When a rearranged form of hydroxylated tetragonal SrTiO3(001), SrO-ended, with OH that bridge two Sr and lattice OH, after adsorbing 6.6 HCl per nm² (1.21 nm² cell) is calculated with r²SCAN+rVV10 (remark: a rebuilt layer, which a real surface needn't reach; from a provisional projection), the mean ICOHP per Cl-Sr bond, added Cl with 1 Sr neighbors is -1.41 eV and the average Cl–Sr ICOBI of added Cl atoms coordinated to 1 Sr is 0.20.